r2SCAN predicts that a Ga atom (bonded to 4 O; 3.79 Å from the defect) at an O vacancy holding one H (charge -1; as H on metal; the missing O was bonded to 2 In, 1 Ga and 1 Zn; nearest metals Ga at 1.8 Å, Zn at 1.9 Å, In at 2.3 Å, In at 3.5 Å and In at 3.6 Å) in InGaZnO<sub>4</sub> quenched into the amorphous state at 270 K ps⁻¹ (remark: not checked against measurements; a learned potential made the glass; metals trap two of the electrons, and in HSE06 such forms are almost never as stable as charge +1; includes a lasting rearrangement of the glass; without the cell's charged background, about 0.2 eV higher per unit of positive charge; with the core hole its sign may differ) has an initial-state ΔBE(Ga 1s) vs. the Ga mean in the defect-free film of -0.01 eV and an initial-state contribution to the Ga 1s binding energy shift, referenced to the same atom with no defect present of 0.06 eV.